First-principles data

HSE06 ΔSCF on r²SCAN geometries predicts that an In atom (neighbours O at 2.07, 2.12, 2.15 and 2.28 Å; H at 1.89 Å; nearest metal Ga at 3.14 Å; 1.89 Å from the defect) at interstitial H (charge -1; as H on metal; nearest metals In at 1.9 Å, In at 2.0 Å, Ga at 3.2 Å, Ga at 3.3 Å and Ga at 3.4 Å) in InGaZnO4 (amorphous) (remark: not checked against measurements; a learned potential made the glass; usually not the lowest form at this charge; includes a lasting rearrangement of the glass; without the cell's charged background, about 0.2 eV higher per unit of positive charge) has an In 3d chemical shift in binding energy, referenced to the average of all In sites in the defect-free film of 0.24 eV.
r²SCAN+rVV10//PBE0-D3(BJ) predicts that the gas-phase reaction CH3CH2CHCH2 → CH2CHCH2 + CH3 has a reaction enthalpy ΔrH at T = 298 K of 273.7 kJ mol⁻¹.
RPBE-D3(0) on r²SCAN+rVV10 geometries gives a single NH3 molecule on freestanding graphene with a pore formed by removing one six-carbon ring and substituting N for the 6 edge atoms (remark: r2SCAN+rVV10 missed its lab check on the few such cases measured; partly strain, at r2SCAN+rVV10's lattice constant) a potential energy at the permeation saddle point relative to infinite gas–sheet separation of 0.165 eV and a permeation barrier height E(TS) − E(physisorbed) of 0.53 eV.
r²SCAN+rVV10 gives the reaction B-O + HF → B-F + H-O of one molecule with one B-O bond in amorphous Si30B8O72 (borosilicate glass, 4 B : 15 Si) (at one 1.37 Å bond picked for a low transition state, with the attacked B bonded to 3 O, and the leaving O to 1 B and 1 Si at an angle of 124° to the bond, with the molecule beside it, before it reacts) (remark: the glass is a bond-switching model) a Bader charge on the attacked B atom of 2.44 e, an atoms-in-molecules (AIM) net charge of the leaving oxygen of -1.62 e, a net atomic charge of the molecule's F from Bader analysis of -0.80 e and a net Bader charge on the transferring H of 0.76 e.
rev-vdW-DF2 predicts that Ni(CO)4 adsorbed on the Si-terminated NiSi2(111) surface (remark: this method missed its lab check on binding energies) has a Gibbs adsorption energy within the harmonic approximation at 200 °C and 10 Pa of 0.84 eV, a Gibbs adsorption energy within the harmonic approximation at 300 °C and 10 Pa of 1.07 eV and a Gibbs adsorption energy within the harmonic approximation at 400 °C and 10 Pa of 1.31 eV.
PBE0-D3(BJ)//ωB97X-D3(BJ) predicts that the gas-phase dissociative ionization e⁻ + SeOCl → SeO + Cl⁺ + 2 e⁻ (remark: not checked against measurements) has a 0 K thermochemical threshold energy of 15.35 eV.
PBEsol ΔSCF on r²SCAN+rVV10 geometries predicts that a surface F atom (bonded to Si, and to Al of the adsorbate; level with the adsorbate-free surface's top heavy atom) beside reacted AlMe2Cl (split into CH3AlClF (with F from the slab, on F) and CH3 (on Si)) on silicon (100) surface in the 2×1 reconstruction with one fluorine atom bonded to each dimer atom (θ = 0.85 nm⁻²) (remark: its lab check passed, but had no case like this; other products may be lower) has a F 1s BE (vs. E_vac of the adsorbate-free surface, one-point calibration to experiment) of 693.17 eV.
ωB97M-V//r²SCAN+rVV10 gives HfI4 adsorbed on a full inhibitor layer of bis(dimethylamino)dimethylsilane (bound by SiMe2(NMe2)2 + H* → SiC4H12N* + C2H7N; 2.1 per nm²), less one molecule per cell, on amorphous SiO2 surface bearing 4.1 OH groups per nm² (lateral cell area: 1.45 nm²) (remark: not checked against measurements; one patch of a glass that a learned potential made; the reference layer relaxed to a lower form; the slab has a lower form) an E_ads of the molecule (negative = bound) of -1.21 eV.
RPBE ΔSCF on r²SCAN+rVV10 geometries predicts that a C atom (bonded to 3 H and N; one of 3 alike) of intact adsorbed NMe3 on adsorbate-free Ru(0001) (θ = 0.99 nm⁻²) (remark: its lab check passed, but had no case like this) has a C 1s core-electron binding energy (CEBE) from EF on a scale anchored to one measured line of 285.49 eV.
ωB97M-V//ωB97X-D3(BJ) predicts that CrO2Cl(NH2)⁻(g) → CrO2Cl⁻(g) + NH2(g) (remark: not checked against measurements; unsure, as CCSD(T) disagrees; the double hybrid and the other functionals disagree) has a dissociation energy at 0 K of 2.25 eV.
scalar-relativistic Hartree-Fock gives an isolated neutral Mo–La atom pair (lowest-energy electronic solution found, vs. two non-interacting atoms) (remark: not checked against measurements) a V(r = 0.35 Å) of 8863.6 eV, a V(r = 0.4 Å) of 6110.2 eV, a V(r = 0.45 Å) of 4402.7 eV, a V(r = 0.5 Å) of 3263.0 eV, a V(r = 0.6 Å) of 1857.0 eV and a V(r = 0.7 Å) of 1076.5 eV.
optB88-vdW//rev-vdW-DF2 predicts that formation of cyclo[CH2CH2CH2CHCH2CH2CHCH]* and H* from cyclo[CH2CH2CH2CH2CH2CH2CHCH]* on the Ir(111) facet (remark: not checked against measurements) has a reaction energy relative to isolated adsorbed species, without coadsorbate interactions of 0.10 eV.
LAK on r²SCAN geometries predicts that a Ga atom (bonded to 4 O; to 5 O without the defect; 3.23 Å from the defect) at an O vacancy (charge +2; the missing O was bonded to 3 Ga and 1 Zn; nearest metals Ga at 1.9 Å, Zn at 2.4 Å, Ga at 2.4 Å, Ga at 2.5 Å and Ga at 3.2 Å) in amorphous Ga-Zn oxide (Ga:Zn = 5:1) (remark: such values missed their lab check; a learned potential made the glass) has a nuclear quadrupole coupling constant C_Q of ⁷¹Ga of -18.8 MHz.
RPBE ΔSCF on r²SCAN+rVV10 geometries gives a Cl atom (bonded to Si and Co of the surface) of reacted TaCl5 (split into Cl3Ta (on Co and Si), Cl (on Si) and Cl (on Co and Si)) on CoSi2(111) without adsorbates, its outer trilayer consisting of one Co plane between two Si planes (θ = 0.91 nm⁻²) (remark: not checked against measurements; other products may be lower) a Cl 2p3/2 binding energy plus the adsorbate-free surface's work function, minus the mean 2p3/2 binding energy of the inequivalent Cl atoms bonded to Ta in gaseous TaCl5 of -2.05 eV.
r²SCAN+rVV10 predicts that polar orthorhombic (Pca21) Hf0.5Zr0.5O2 with Y on 6.25% of the cation sites and compensating vacancies on 1.56% of the O sites ((001) film at -3% biaxial strain, one quasi-random Hf15Zr15Y2O63 cell, single domain, axis 1 the long one and 3 along the polarization as counted from fluorite) (remark: not checked against measurements) has a stress-form piezoelectric constant (e31) of -0.34 C m⁻², a stress-form piezoelectric constant (e32) of -1.91 C m⁻², a stress-form piezoelectric constant (e15) of 0.09 C m⁻² and a stress-form piezoelectric constant (e24) of 0.85 C m⁻².
r²SCAN+rVV10//rev-vdW-DF2 predicts that atomic O adsorbed on Mo(110) precovered with 1.1 C6H6 per nm² (1.75 nm² cell) (remark: the same calculation in rev-vdW-DF2 missed its lab check on clean surfaces) has a ΔEf [H2O(g)/H2(g) reference] of -1.96 eV.